Formula; Symmetry; Case; Theory; Remark; Result
Ti5TaCo4; P4/mmm, #123; -; GGA-PBEsol; -; "density of states within about 0.2 eV of the Fermi level 1.025 states/eV per atom; spin polarisation near the Fermi level 6.40 %; shear modulus (Hill average) 56.08 GPa; Young's modulus (Hill average) 152.2 GPa; elastic constant C11 262.5 GPa; elastic constant C12 141.5 GPa"
LaGa2Si2 (10-11) surface; P-3m1, #164; 13.0 Å film; r²SCAN; -; density of states within about 0.2 eV of the Fermi level 0.309 states/eV per atom
LaIr2In2 (100) surface; I4/mmm, #139; 8.6 Å film; HSE; -; density of states within about 0.2 eV of the Fermi level 0.463 states/eV per atom
AgCuTeO; P4/nmm; (100) surface, 5.6 Å film; GGA-PBEsol; doubtful; density of states within about 0.2 eV of the Fermi level 0.645 states/eV per atom
Sr2Ag2In; C2/c; (100) surface, 10.3 Å film; HSE; -; density of states within about 0.2 eV of the Fermi level 0.491 states/eV per atom
Sr2Ca; I4/mmm, #139; -; GGA-PBEsol; -; density of states within about 0.2 eV of the Fermi level 1.264 states/eV per atom
La5PtZn4; P4/mmm; -; r2SCAN+SOC; -; density of states within about 0.2 eV of the Fermi level 0.916 states/eV per atom
NiSeS (001) surface; P213, #198; 11.3 Å film; LDA; -; density of states within about 0.2 eV of the Fermi level 0.683 states/eV per atom
Ge2C; I41/amd, #141; -; r²SCAN; -; density of states within about 0.2 eV of the Fermi level 0.095 states/eV per atom
Ta5Rh; Cmmm, #65; -; r2SCAN+SOC; -; density of states within about 0.2 eV of the Fermi level 0.681 states/eV per atom
V2CGe (11-20) surface; P63/mmc, #194; 7.4 Å film; GGA-PBEsol; -; density of states within about 0.2 eV of the Fermi level 0.852 states/eV per atom
Zr3VIn2C2; P3m1; -; GGA-PBEsol; -; "density of states within about 0.2 eV of the Fermi level 0.391 states/eV per atom; shear modulus (Hill average) 90.03 GPa; Young's modulus (Hill average) 220.3 GPa; elastic constant C11 262.4 GPa; elastic constant C12 70.76 GPa; elastic constant C13 71.86 GPa"
La2Pt3NiIn2; P3m1, #156; -; BEEF-vdW; -; density of states within about 0.2 eV of the Fermi level 0.517 states/eV per atom
Mg3La4Co2 (110) surface; P2/m, #10; 9.9 Å film; HSE03; -; density of states within about 0.2 eV of the Fermi level 0.748 states/eV per atom
Mg3Ir2PdIn3; P-62m; (10-10) surface, 6.6 Å film; r²SCAN; -; density of states within about 0.2 eV of the Fermi level 0.427 states/eV per atom
Sc3AuAl2 (110) surface; P4/mmm, #123; 9.6 Å film; GGA-PBEsol; -; density of states within about 0.2 eV of the Fermi level 0.895 states/eV per atom
Fe2Ge; -; film, in (10-10) orientation,, about 11 Å thick, with Pt for the outermost Fe; r²SCAN; -; "density of states within about 0.2 eV of the Fermi level 0.576 states/eV per atom; spin polarisation near the Fermi level -46.51 %; largest spin moment on one atom 2.896 μB"
Pd2Au6Al (100) surface; C2/m, #12; 7.0 Å film; HSE; -; density of states within about 0.2 eV of the Fermi level 0.243 states/eV per atom
Pt2Ni3Sn4; P3m1, #156; -; vdW-DF3-opt2; -; density of states within about 0.2 eV of the Fermi level 0.451 states/eV per atom
Ta8Ag (110) surface; I4/mmm, #139; 13.6 Å film; optB86b-vdW; -; density of states within about 0.2 eV of the Fermi level 1.095 states/eV per atom
BaAuIn3; I4mm, #107; -; HSE; -; density of states within about 0.2 eV of the Fermi level 0.350 states/eV per atom
CoNi2Zn (10-10) surface; R-3m, #166; 4.3 Å film; HSE; -; "density of states within about 0.2 eV of the Fermi level 0.288 states/eV per atom; spin polarisation near the Fermi level -8.55 %; largest spin moment on one atom 2.259 μB"
Ti5Ru4Zn; P4/mmm; (110) surface, 8.6 Å film; r²SCAN; -; density of states within about 0.2 eV of the Fermi level 0.741 states/eV per atom
Ta2NbAsP2 (010) surface; Amm2, #38; 5.0 Å film; GGA-PBEsol; -; density of states within about 0.2 eV of the Fermi level 0.606 states/eV per atom